Crystal & System & Functional & Remark & Shortest Si–W_surf bond distance [Å] & Length of the longest bond from silicon to surface tungsten [Å] & Height h above the top non-H atom of the adsorbate-free slab [Å] \\
\hline
W(110) (clean surface) & Si atom (bonded to 4 W of the surface) of reacted SiI4 (split into Si (on W) and 4 × I (on W)), adsorbed at an areal density of 0.88/nm² & r2SCAN+rVV10 & other products may be lower & 2.42 & 2.83 & 1.8 \\